Computed values

AgCuSnSe3 (010) surface (Cm), film thickness 8.3 Å by DFT-PBEsol => mean distance to the nearest neighbour 2.447 Å, distance between the film's outermost nuclei 6.807 Å, shortest distance between two atoms 2.308 Å
LiNiOS (R3m), (11-20) surface, 6.1 Å film by DFT-PBEsol => mean distance to the nearest neighbour 1.931 Å, distance between the film's outermost nuclei 4.906 Å, shortest distance between two atoms 1.845 Å